r2SCAN+rVV10 run on a free-standing (001) film of 6 cation layers cut from monoclinic (P21/c) Hf0.5Zr0.5O2, Hf and Zr in alternate planes, with 2 HF taken up on each face per 27 Å² cell (remark: not checked against measurements; sensitive to the arrangement of H) finished: mean bond length of F bound to 1 cation (at the face with the higher vacuum level) = 1.96 Å, mean Bader charge of F bound to 1 cation (at the face with the higher vacuum level) = -0.73 e, mean d(M–F_2c) on the higher-E_vac face = 2.15 angstrom, avg. F Bader charge (bound to 2 cations, higher-E_vac face) = -0.77 e, mean d(M–O_3c) on the higher-E_vac face = 2.09 angstrom, avg. O Bader charge (bound to 3 cations, higher-E_vac face) = -1.30 e
r2SCAN+rVV10 run on unsupported (001) nanosheet comprising 6 cationic layers of orthorhombic Pca21-HfO2, polar axis ∥ c, 1×2 cell (52 Å²), F⁻ added on the (+) face and O→F substitution on the (−) face, 3 each per cell (remark: not checked against measurements; it may have no barrier to the lower form; only metastable) finished: mean bond length of F bound to 1 cation (at the polarization's negative face) = 1.92 Å, mean Bader charge of F bound to 1 cation (at the polarization's negative face) = -0.70 e, mean bond distance from F to its 2 nearest-neighbor cations at the surface the polarization points away from = 2.16 angstrom, average Bader charge of F bonded to 2 cations at the negative polar face = -0.75 e, mean bond distance from O to its 2 nearest-neighbor cations at the surface the polarization points away from = 1.98 angstrom, average Bader charge of O bonded to 2 cations at the negative polar face = -1.23 e
r2SCAN+rVV10 run on isolated slab with 8 metal-atom layers built from bulk P42/nmc ZrO2 in the (112) orientation, orientation given for a 3.6 × 3.6 × 5.2 Å bulk cell, top and bottom each with 3 × (O exchanged for 2 F) per 37 Å² (remark: not checked against measurements; it may have no barrier to the lower form; only metastable) finished: avg. bond length of surface F (bound to 1 cation) = 1.88 angstrom, average Bader charge q(F) at surface sites with 1 nearest-neighbour cation = -0.65 e, ⟨M–F⟩ bond length of 2-coordinated surface F atoms = 2.16 angstrom, Bader partial charge averaged over surface fluorine atoms bridging 2 cations = -0.76 e, ⟨M–F⟩ bond length of 3-coordinated surface F atoms = 2.30 angstrom, Bader partial charge averaged over surface fluorine atoms bridging 3 cations = -0.77 e
r2SCAN+rVV10 run on C2/m β-Ga2O3 as a free-standing (010) film of 10 cation layers, planes indexed using lattice constants 12.2, 3.0, 5.8 Å, after adsorption of 7 HF on each face of the 69 Å² cell (remark: not checked against measurements) finished: avg. bond length of surface F (bound to 1 cation) = 1.86 angstrom, average Bader charge q(F) at surface sites with 1 nearest-neighbour cation = -0.77 e, ⟨M–F⟩ bond length of 2-coordinated surface F atoms = 1.97 angstrom, Bader partial charge averaged over surface fluorine atoms bridging 2 cations = -0.76 e, ⟨M–F⟩ bond length of 3-coordinated surface F atoms = 2.08 angstrom, Bader partial charge averaged over surface fluorine atoms bridging 3 cations = -0.79 e
r2SCAN+rVV10 run on a free-standing (101) film of 6 cation layers cut from rutile (P42/mnm) TiO2, 2×1 cell, with 5 HF taken up on each face per 50 Å² cell (remark: not checked against measurements) finished: avg. bond length of surface F (bound to 1 cation) = 1.81 angstrom, average Bader charge q(F) at surface sites with 1 nearest-neighbour cation = -0.66 e, ⟨M–F⟩ bond length of 2-coordinated surface F atoms = 1.99 angstrom, Bader partial charge averaged over surface fluorine atoms bridging 2 cations = -0.73 e, ⟨M–O⟩ bond length of 2-coordinated surface O atoms = 1.80 angstrom, Bader partial charge averaged over surface oxygen atoms bridging 2 cations = -1.03 e
r2SCAN+rVV10 run on freestanding corundum-type Al2O3 (α phase, R-3c) nanosheet with (01-12) faces and a thickness of 8 cation layers, planes indexed using lattice constants 4.8, 4.8, 13.0 Å, after adsorption of 2 HF on each face of the 24 Å² cell (remark: not checked against measurements) finished: avg. bond length of surface F (bound to 1 cation) = 1.68 angstrom, average Bader charge q(F) at surface sites with 1 nearest-neighbour cation = -0.85 e, ⟨M–O⟩ bond length of 4-coordinated surface O atoms = 1.91 angstrom, Bader partial charge averaged over surface oxygen atoms bridging 4 cations = -1.68 e, mean bond distance from surface OH to its 3 neighbouring cations = 1.95 angstrom, avg. OH Bader charge (at the surface, bound to 3 cations) = -0.85 e
r2SCAN+rVV10 run on substrate-free cubic CeO2 film (Fm-3m fluorite phase, (110) orientation, 8 cation layers), 1 O replaced by 2 F apiece on each surface per 42 Å² cell (remark: not checked against measurements) finished: avg. bond length of surface F (bound to 1 cation) = 2.06 angstrom, average Bader charge q(F) at surface sites with 1 nearest-neighbour cation = -0.66 e, ⟨M–F⟩ bond length of 3-coordinated surface F atoms = 2.47 angstrom, Bader partial charge averaged over surface fluorine atoms bridging 3 cations = -0.77 e, ⟨M–O⟩ bond length of 3-coordinated surface O atoms = 2.27 angstrom, Bader partial charge averaged over surface oxygen atoms bridging 3 cations = -1.13 e
r2SCAN+rVV10 run on free-standing wurtzite (P6_3mc) AlN(0001) slab with 2 cation layers, 2×2 in-plane cell, positive termination decorated with F⁻ and negative termination with H⁺, 3 of each per 33 Å² (remark: not checked against measurements) finished: mean bond length of F bound to 1 cation (at the polarization's positive face) = 1.66 Å, mean Bader charge of F bound to 1 cation (at the polarization's positive face) = -0.85 e, mean bond length of fluorine with 2 cation neighbours on the positively polarised face = 1.91 angstrom, average Bader charge of F_2c on the P+ surface = -0.89 e, mean bond length of nitrogen with 4 cation neighbours on the positively polarised face = 1.90 angstrom, average Bader charge of N_4c on the P+ surface = -2.39 e